r2SCAN predicts that BaCu2La2O6 (I4/mmm) has a density of 6.88 g/cm³, an energy above competing phases of 22 meV/atom and a cohesive energy of 5.64 eV/atom.
PBEsol predicts that Si: the Si(001) surface with 3 Ge added, structure 8adaba has an energy from the start of -0.26 eV.
PBE gives CN2Th3 (P-3m1) a volume of 18.0 Å³ per atom.
optB86b-vdW gives Cu2GeI4 (C2/m) a density of 5.51 g/cm³ and an energy above competing phases of 17 meV/atom.